Simulation summary

Br$_{4}$SW (P$\bar{1}$, #2) by r2SCAN+D3(BJ) (remark: doubtful) -> effective mass of electrons 3.70 m0
CuMg$_{5}$Rh (P4/mmm, #123), in the Mg$_{5}$RhAg lattice by AM05 -> B$_{0}$ 50 GPa
Co$_{3}$V$_{2}$Zr (P4/mmm, #123) by vdW-DF-cx (remark: doubtful: it includes the strain energy of another functional's geometry) -> formation enthalpy -0.19 eV per atom
H$_{2}$SiSr$_{3}$ (Cmcm, #63) by DFT (PBEsol) -> VRH shear modulus G 19.72 GPa, Hill Young's modulus E$_{H}$ 48.72 GPa, ν$_{H}$ 0.235, polycrystalline longitudinal elastic wave velocity v$_{l}$ 4.142 km/s, polycrystalline shear wave velocity 2.437 km/s